compound & space group & system & method & remark & result & measured \\
\hline
Fe3Pd & Cmmm & - & WC & - & net magnetic moment μ 2.11 μB/atom & - \\
indium monoarsenide & - & As$_\text{In}$ (q = 0) center, 32-atom cell & HSEsol & - & calculated largest E$_{g}$ near the Fermi energy 0.739 eV; calculated energy separation between the highest filled and lowest empty states 0.739 eV & undoped InAs (zinc blende, F-43m): band gap = 0.36 eV \\
tetragonal ZrTi$_{2}$N$_{3}$ & I4/mmm, tetragonal & (110)-oriented surface, 4.4 Å film & DFT-PBEsol & - & vacuum work function 2.49 eV & - \\
HfZrN2 & P4/mmm & (110) surface, 11.3 Å film & PET-OMat-S (machine-learned potential) & - & specific surface energy 1.18 J m⁻² & - \\
2H-niobium(IV) sulfide & - & 2D slab, 2 layers & vdW-DF-C09 & - & electronic DOS in a window of about ±0.2 eV centered on the Fermi energy 0.857 states/eV per atom & - \\
monoclinic cadmium metavanadate & C2/m, monoclinic & (010)-oriented surface, 5.4 Å film & DFT-PBEsol & - & ionization potential 7.61 eV & - \\
MoW3Te8 & Pm & neutral Te vacancy (site 4 of 8), 24-atom cell, from the pure elements & PET-MAD-S 1.6 (machine-learned potential) & doubtful: it includes the strain energy of another functional's geometry & E$_{f}$ 2.35 eV & - \\
cubic triiron silicide & Fm$\bar{3}$m, cubic & (110)-oriented surface, 9.9 Å film & DFT (LDA) & - & net magnetic moment μ 1.32 μB/atom & - \\